| Formula | Space group | System | Theory | Heat of formation [eV atom⁻¹] |
|---|---|---|---|---|
| SnNiSc | Pnma | - | r2SCAN | -0.65 |
| Ti2RbOTe2 | P4/mmm | without spin polarization | r²SCAN+rVV10 | -1.68 |
| Li2NiTiO4 | Imma | - | r²SCAN+U | -2.42 |
| MgH2SO4F2 | P21/c | - | HSE06+D3 | -1.93 |
| Cd2Na2O3 | F-43m | - | r²SCAN+U | -1.31 |
| ZrScEuLaO6 | Pc | - | r2SCAN | -3.69 |
| Cu3Sr2O4Br2 | I4/mmm | - | r2SCAN | -1.67 |
| Hf5Ca2O12 | P-1 | - | r2SCAN | -3.69 |
| Pd2Mg3Y12 | I4/mmm | - | r2SCAN | -0.22 |
| TcZn2O4 | P4122 | - | r2SCAN | -1.63 |
| Na4SO5 | C2/c | - | r2SCAN | -1.58 |
| TaPbSrTlO6 | R3 | - | r2SCAN | -2.23 |
| Li2AgAs | P63mc | - | r2SCAN | -0.55 |
| MnSiF6 (manganese fluosilicate) | P-31c | - | r²SCAN+U | -3.28 |
| Cd2Ni6CN | P4/mmm | - | r2SCAN | -0.04 |
| AlMnSb2O6 | P1 | - | r²SCAN+rVV10 | -2.07 |
| BiMgNa | Pnma | - | PBE | -0.40 |
| Au4IrO4 | C2/m | - | r2SCAN | 0.07 |
| ZnGdI5 | P4/n | - | r2SCAN | -1.17 |
| CaNaSb | P-62m | - | vdW-DF3-opt2 | -0.82 |
| PaLaRa2O6 | Fm-3m | - | HSE06 | -3.31 |
| EuCu3Mn4O12 | Im-3 | - | r2SCAN | -1.84 |
| AgBiCr2O8 | I-4 | - | r2SCAN | -1.54 |
| SnHgTl2Te4 | I-42m | - | HSE06 | -0.31 |